We ran r2SCAN+rVV10 on P63/mmc Cd(0001) on Pm-3m NdHg(110), fit 3 and found that its work of separation is 1.53 J/m², its shortest distance across is 2.85 Å and its contact potential is 0.354 eV.